GGA-PBEsol gives LaBi2 in #129 a theoretical density of 9.693 g/cc, an average distance from each atom to its closest neighbor of 3.274 angstrom, a unit-cell edge length a of 4.651 angstrom, a c-axis length of 8.818 angstrom and a min. NN distance for Bi of 3.266 angstrom. GGA-PBEsol gives Cr3Rh13 in #38 (at 8 GPa) (remark: doubtful) a net spin moment of 0.05 Bohr magnetons per atom. SevenNet-l3i5 (machine-learned potential) predicts that CuAuSn in #139 (+2.4% uniaxial strain along [100]) has a strain energy Es of 1.910 meV per atom and a stress along the uniaxial loading direction (positive for tension) of 1.371 GPa. r2SCAN+rVV10 predicts that C10H4O2Se4 in P-1 (on the lattice of C10H4O2S4) has an electron effective mass m* of 1.74 m0.